Computed values

Within GGA-PBEsol, Nb2C (P-3m1) is found to have a phonon-limited resistivity along the most conductive direction at room temperature of 34.15 μΩ cm, a ρ_max/ρ_min over crystal directions of 1.05, a ρph(77 K) from Ziman's resistivity formula of 4.39 μΩ cm, a phonon-limited temperature coefficient of resistivity α (300 K) of 0.40 % per K, a Drude transport lifetime τtr at room temperature of 13.3 fs and a PBEsol plasma energy of 3.23 eV.
TaWN2 (P-6m2) was studied in GGA-PBEsol, where its phonon-limited resistivity along the most conductive direction at room temperature equals 23.31 μΩ cm, its ρ_max/ρ_min over crystal directions equals 1.24, its ρph(77 K) from Ziman's resistivity formula equals 3.52 μΩ cm, its phonon-limited temperature coefficient of resistivity α (300 K) equals 0.41 % per K, its Drude transport lifetime τtr at room temperature equals 5.1 fs and its PBEsol plasma energy equals 5.99 eV.